MS1 run on rock-salt indium arsenide (Fm-3m, #225), at a pressure of 2 GPa finished: D(E) averaged from about 0.2 eV below to about 0.2 eV above EF = 0.534 states/eV per atom, average vF = 8.820 10⁵ m/s
DFT (PBEsol) run on Al3NiOs2U3 (P-62m, #189) finished: D(E) averaged from about 0.2 eV below to about 0.2 eV above EF = 1.758 states/eV per atom, spin polarisation of the electronic states near the Fermi level = 56.23 %, max. atomic spin moment ms = 1.210 μ_B
MGGAC run on TaTi2C (P63/mmc, #194), at a pressure of 15 GPa finished: D(E) averaged from about 0.2 eV below to about 0.2 eV above EF = 0.751 states/eV per atom
TPSS run on AuAgIn2 (P3m1), at 3 GPa finished: D(E) averaged from about 0.2 eV below to about 0.2 eV above EF = 0.335 states/eV per atom
r2SCAN meta-GGA run on InCo4Sc5 (P4/mmm, #123) finished: D(E) averaged from about 0.2 eV below to about 0.2 eV above EF = 0.338 states/eV per atom, spin polarisation of the electronic states near the Fermi level = 17.54 %, isotropic shear modulus μ (Hill approximation) = 59.73 GPa, VRH-averaged elastic modulus E = 147.3 GPa, c11 = 184.0 GPa, c12 = 36.03 GPa
HISS run on Al2NiCo3 (Cm, #8) finished: D(E) averaged from about 0.2 eV below to about 0.2 eV above EF = 0.214 states/eV per atom, spin polarisation of the electronic states near the Fermi level = -3.35 %, max. atomic spin moment ms = 1.852 μ_B
WC run on InBPAs (R3m, #160), keeping the GaBPAs lattice finished: D(E) averaged from about 0.2 eV below to about 0.2 eV above EF = 0.248 states/eV per atom, average vF = 4.238 10⁵ m/s
r2SCAN meta-GGA run on B19 IrW, -1.2% uniaxial deformation along [001] finished: D(E) averaged from about 0.2 eV below to about 0.2 eV above EF = 0.569 states/eV per atom, average vF = 5.823 10⁵ m/s, elastic strain energy = 3.603 meV atom⁻¹, uniaxial normal stress (compression negative) = -6.631 GPa